First-principles data

Ru4PtNi (space group Cmmm), on the lattice of Fe4PtNi / DFT-PBEsol (remark: without LO-TO splitting) / maximum zone-center phonon frequency (no LO-TO splitting): 314 1/cm